DFT results

Compound & Space group & System & Method & Distance between the Co-Co neighbours that the load stretches most (at 0% tensile strain) [Å] & Distance between the Co-Co neighbours that the load stretches most (at 1% tensile strain) [Å] & Distance between the Co-Co neighbours that the load stretches most (at 2.5% tensile strain) [Å] & Distance between the Co-Co neighbours that the load stretches most (at 5% tensile strain) [Å] & Distance between the Co-Co neighbours that the load stretches most (at 7.5% tensile strain) [Å] & Distance between the Co-Co neighbours that the load stretches most (at 10% tensile strain) [Å] \\
\hline
Co & Fm-3m & in tension along [111], other stresses relaxed & DFT-PBEsol & 2.452 & 2.467 & 2.489 & 2.528 & 2.566 & 2.606 \\